DFT results

When Ba2SrZr3O9 in Cmmm is calculated with DFT (PBEsol), the effective mass of electrons is 0.49 m_0.

When tetragonal Mn₃Fe₃Ni₄ in P4/mmm, tetragonal (+1.2% [110] uniaxial strain) is calculated with DFT (PBEsol) (remark: doubtful), the a is 2.446 Å, the unit-cell parameter c is 17.66 Å, the calculated density is 8.909 g/cc, the avg. NN distance r_NN is 2.439 Å, the shortest Fe–neighbor distance in the first coordination shell is 2.421 Å and the first-shell Fe bond distance (max.) is 2.503 Å.

We ran PET-OMAD-S (machine-learned potential) on Zr5Al2C3 in R-3m (+3% uniaxial strain along [11-20], other dimensions held) and found that its elastic strain energy is 10.97 meV per atom and its longitudinal stress in uniaxial tension (+) or compression (−) is 7.289 GPa.

We ran GFN1-xTB (tight binding) on wurtzite InAs in P63mc and found that its elastic constant C44 is 11.49 GPa, its Poisson's ratio (Hill) is 0.371, its empirical-model Hv is 2.246 GPa, its polycrystalline longitudinal elastic wave velocity v_l is 3.602 km/s, its polycrystalline shear wave velocity is 1.629 km/s and its Debye temperature from elastic wave velocities is 179.8 K. In the lab, InAs (F-43m) shows a Poisson's ratio of 0.28 (polycrystal), a longitudinal speed of sound of 4.2 km/s, a transverse speed of sound of 2.35 km/s and a Debye temperature of 249 K (bulk value). In the lab, InAs (sphalerite, F-43m) shows a Vickers hardness of 3.3 GPa.

We ran MACE-MPA-0 (machine-learned potential) on monoclinic Ba₂SnRuO₆ in C2/m, monoclinic and found that its bulk modulus B_0 is 118 GPa.

When tetragonal Sr₃NbHf₂O₉ in P4/mmm, tetragonal is calculated with SevenNet-l3i5 (machine-learned potential), the bulk modulus B_0 is 166 GPa.

When monoclinic TiRuO₄ in P2₁/c, monoclinic ((010)-plane biaxial strain: +3%) is calculated with DFT (PBE), the density of states N(E) averaged over approximately E_F ± 0.4 eV is 0.656 states/eV per atom, the spin polarization near the Fermi level is -16.20 %, the largest atomic spin magnetic moment is 0.273 Bohr magnetons, the elastic strain energy is 20.36 meV per atom and the avg. in-plane stress (+ = tension) is 10.72 GPa.

We ran PET-OMat-S (machine-learned potential) on tetragonal YPt₂Pb₂ in I4/mmm, tetragonal and found that its V/N is 25.1 Å³ per atom.

We ran PBE+U on orthorhombic Hg₂MnAlO₅ in Ima2, orthorhombic and found that its V/N is 12.7 Å³ per atom.

We ran DFT (PBEsol) on AgYS2 in R-3m and found that its calculated density is 5.330 g/cc, its avg. NN distance r_NN is 2.729 Å, its a is 3.977 Å, its unit-cell parameter c is 17.80 Å and its mean distance between the silver site and the 6 closest atoms is 2.743 Å.

When tetragonal Ga₂AlAs₂Sb in I4̄m2, tetragonal ((001)-plane biaxial strain: +1%, cell clamped out of plane) is calculated with DFT (PBEsol), the elastic strain energy is 2.174 meV per atom and the avg. in-plane stress (+ = tension) is 1.392 GPa.

We ran DFT (PBEsol) on BiSbSe3 in Cc and found that its computed lowest direct band-gap energy E_dir is 0.610 eV.

We ran DFT (PBEsol) on monoclinic Ru₂RhAl in P2/m, monoclinic (at 5 gigapascals) and found that its computed electronic band gap is 0.00 eV.

We ran DFT (LDA) on monoclinic ordered GeS₀.₂₅Se₀.₅Te₀.₂₅ in Pm, monoclinic (-3% [010] uniaxial strain) and found that its effective mass of electrons is 0.42 m_0.

When orthorhombic ordered VW₀.₅Mo₀.₅S₄ in Pmm2, orthorhombic ((010)-plane biaxial strain: -0.75%) is calculated with DFT (LDA), the V/N is 16.2 Å³ per atom.

When CuCl in Fm-3m is calculated with DFT (r2SCAN) (remark: doubtful: it includes the strain energy of another functional's geometry), the energy difference ΔE with respect to the wurtzite phase is 110.1 meV per atom.